formula, system, method, remark, result
β-Si3N4(0001) carrying 6.0 NH2 and 6.0 NH per nm² and 5.3 nm⁻² of added HCl, "one impact of a neutral 50 eV Ar atom, incident along the normal, aimed at a point 0.1 Å from the highest Si atom, on a line that passes 1.22 Å from H 4.1 Å above the top and 0.33 Å from H 3.1 Å above the top, slab at 0 K, depths below the host's highest atom, negative above it", r2SCAN molecular dynamics, "one trajectory, not a mean", distance from the projectile to its nearest atom (at 0.8 fs) 2.98 Å; distance from the projectile to its nearest atom (at 5 fs) 2.40 Å; distance from the projectile to its nearest atom (at 9.2 fs) 1.89 Å; distance from the projectile to its nearest atom (at 13.4 fs) 1.61 Å; distance from the projectile to its nearest atom (at 17.7 fs) 1.52 Å; distance from the projectile to its nearest atom (at 18.6 fs) 1.54 Å
a-SiO2 with 1.4 free OH/nm², "one impact of a neutral 25 eV Kr atom, incident along the normal, aimed at a point 0.1 Å from the highest Si atom, on a line that passes 1.28 Å from O at the top and 1.96 Å from H 0.1 Å above the top, slab at 0 K, depths below the host's highest atom, negative above it", r2SCAN molecular dynamics, "one trajectory, not a mean; a learned potential made the glass", distance from the projectile to its nearest atom (at 121.3 fs) 2.90 Å; distance from the projectile to its nearest atom (at 161.8 fs) 2.74 Å; distance from the projectile to its nearest atom (at 203.2 fs) 2.23 Å; distance from the projectile to its nearest atom (at 284 fs) 3.14 Å; distance from the projectile to its nearest atom (at 324.5 fs) 2.80 Å
bare Si0.5Ge0.5(100)-p(2×2) with asymmetric dimers, "one impact of a neutral 50 eV Ar atom, incident along the normal, aimed at a point 0.1 Å from the middle of the widest gap between the top atoms, on a line that passes 0.51 Å from Ge 2.9 Å below the top and 1.52 Å from Ge 4.3 Å below the top, slab at 0 K, depths below the host's highest atom, negative above it", r2SCAN molecular dynamics, "one trajectory, not a mean", distance from the projectile to its nearest atom (at 0.8 fs) 3.89 Å; distance from the projectile to its nearest atom (at 5 fs) 3.56 Å; distance from the projectile to its nearest atom (at 9.2 fs) 3.04 Å; distance from the projectile to its nearest atom (at 13.4 fs) 2.60 Å; distance from the projectile to its nearest atom (at 17.7 fs) 2.25 Å; distance from the projectile to its nearest atom (at 22.2 fs) 1.88 Å
bare Mo(110), "one impact of a neutral 35 eV Ar atom, incident along the normal, aimed at a point 0.1 Å from the highest Mo atom, on a line that passes 0.10 Å from Mo at the top and 1.47 Å from Mo 2.1 Å below the top, slab at 0 K, depths below the host's highest atom, negative above it", r2SCAN molecular dynamics, "one trajectory, not a mean", distance from the projectile to its nearest atom (at 1 fs) 4.17 Å; distance from the projectile to its nearest atom (at 6 fs) 3.52 Å; distance from the projectile to its nearest atom (at 11 fs) 2.87 Å; distance from the projectile to its nearest atom (at 16 fs) 2.22 Å; distance from the projectile to its nearest atom (at 21.4 fs) 1.60 Å; distance from the projectile to its nearest atom (at 25.2 fs) 1.43 Å
Si(100)-(2×1):F with one F per dimer Si atom, "one impact of a neutral 50 eV Ar atom, incident at 75° from the normal, on a line that passes 0.63 Å from F 1.5 Å above the top and 1.83 Å from F 1.5 Å above the top, slab at 0 K, depths below the host's highest atom, negative above it", r2SCAN molecular dynamics, "one trajectory, not a mean", distance from the projectile to its nearest atom (at 25.9 fs) 3.02 Å; distance from the projectile to its nearest atom (at 30.1 fs) 2.90 Å; distance from the projectile to its nearest atom (at 51.1 fs) 2.27 Å; distance from the projectile to its nearest atom (at 60 fs) 1.41 Å; distance from the projectile to its nearest atom (at 72.9 fs) 2.56 Å; distance from the projectile to its nearest atom (at 111.2 fs) 3.28 Å
amorphous InGaZnO4 (bare surface), "one impact of a neutral 35 eV Ar atom, incident along the normal, on a line that passes 0.86 Å from O 2.0 Å below the top and 1.02 Å from Zn 2.0 Å below the top, slab at 0 K, depths below the host's highest atom, negative above it", r2SCAN molecular dynamics, "one trajectory, not a mean; a learned potential made the glass", distance from the projectile to its nearest atom (at 34.2 fs) 2.01 Å; distance from the projectile to its nearest atom (at 54.8 fs) 2.45 Å; distance from the projectile to its nearest atom (at 112 fs) 2.73 Å; distance from the projectile to its nearest atom (at 144.1 fs) 3.12 Å; distance from the projectile to its nearest atom (at 174.1 fs) 3.06 Å; distance from the projectile to its nearest atom (at 232.9 fs) 3.71 Å
monolayer WSe2, "one impact of a neutral 25 eV Kr atom, incident along the normal, on a line that passes 0.51 Å from Se at the top and 1.48 Å from W 1.7 Å below the top, slab at 0 K, depths below the host's highest atom, negative above it", r2SCAN molecular dynamics, "one trajectory, not a mean", distance from the projectile to its nearest atom (at 73.6 fs) 2.51 Å; distance from the projectile to its nearest atom (at 107 fs) 2.89 Å; distance from the projectile to its nearest atom (at 135.2 fs) 3.26 Å; distance from the projectile to its nearest atom (at 161.4 fs) 3.69 Å; distance from the projectile to its nearest atom (at 187.3 fs) 4.31 Å
"hydroxylated monoclinic HfO2(-111), 2.3 terminal and 2.3 bridging OH groups per square nanometre", "one impact of a neutral 25 eV Ar atom, incident along the normal, on a line that passes 0.89 Å from O 1.8 Å below the top and 1.97 Å from O 1.3 Å below the top, slab at 0 K, depths below the host's highest atom, negative above it", r2SCAN molecular dynamics, "one trajectory, not a mean", distance from the projectile to its nearest atom (at 1.2 fs) 3.69 Å; distance from the projectile to its nearest atom (at 7.1 fs) 3.33 Å; distance from the projectile to its nearest atom (at 13 fs) 2.83 Å; distance from the projectile to its nearest atom (at 18.9 fs) 2.24 Å; distance from the projectile to its nearest atom (at 26.3 fs) 1.76 Å; distance from the projectile to its nearest atom (at 33.4 fs) 1.84 Å